Calculated properties

| compound | space group | system | method | theoretical smallest direct gap [eV] |
|---|---|---|---|---|
| ScGaO3 | R32 | at 16 GPa | HSEsol | 5.875 |